DFT results

When P substituted on the Co site at the CoSi<sub>2</sub> (fluorite) Σ9 (221)[1-10] symmetric tilt boundary (2.36 solutes per nm² of boundary) is calculated with r2SCAN (remark: the solute's site lies off the boundary plane), the shortest phosphorus-silicon distance is 2.27 Å, the Bader charge of the P solute is -1.70 e and the expansion normal to the boundary relative to the clean boundary is 0.14 Å.